DFT results

formula	symmetry	system	functional	result
nickel indium antimonide Ni₂InSb	Pmn2₁	-	PBE	computed Eg 0.00 eV
tungsten sulfide WS₂	-	2D form, double layer, interlayer rotation 180°, S–S eclipsed across the interface	LDA	conduction band minimum below the vacuum level 4.08 eV